Simulation summary

Crystal; Space group; System; Functional; Result
Ba4N2HCl; R-3m; -; r2SCAN; "D_calc 4.921 g/cm^3; nearest-neighbor distance averaged over all atoms 2.874 angstrom; lattice parameter a 4.057 angstrom; cell parameter along the c axis 43.59 angstrom; average of the 6 shortest interatomic distances from the Cl site 3.325 angstrom"
gadolinium scandate; Pnma; ε = +3% along [100], all other strain components zero; PBEsol; "nearest-neighbor distance averaged over all atoms 2.131 angstrom; shortest Sc nearest-neighbour distance 2.095 angstrom; distance from Sc to its farthest first-shell neighbor 2.142 angstrom"
Ag5Cu3; P4/mmm; ε = +1.5% along [110], all other strain components zero; r²SCAN+D4; "density of states within about 0.2 eV of the Fermi energy 0.266 states/eV per atom; strain-induced change in total energy 1.581 meV per atom; longitudinal stress in uniaxial tension (+) or compression (−) 2.321 GPa"
Nb2Mo3; R-3m; -; r2SCAN; lowest Γ-point phonon frequency excluding acoustic modes (imaginary reported as negative) 199.9 cm⁻¹